Calculated properties

With r2SCAN meta-GGA, we obtain for the 193Ir Mössbauer effect in MgIr₄Zn₂Ge (P4/mmm, no. 123) a quadrupolar splitting for Ir of -0.77 mm/s, an Ir-site V_zz of -4.47 ×10²¹ V/m² and a η_Q(Ir) of 0.86.
Calculations on a N-on-Al antisite in YAl₃N₄ (Cm, no. 8) (2a site at x = 0.75, y = 0, z = 0.41, growth conditions giving the lowest defect formation energy) with r2SCAN with HSE06 band edges yield a formation energy in the +2 charge state with the Fermi level at the valence band maximum of 3.05 eV.